Computed values

We ran DFT-PBEsol on stishovite (SiO₂) (P4₂/mnm, #136) (remark: doubtful) and found that its ΔE (vs. P1 phase) is 24.96 meV atom⁻¹.
When GeSi7 (P-43m) is calculated with GFN1-xTB (tight binding), the ΔE (vs. P1 phase) is -3.23 meV atom⁻¹.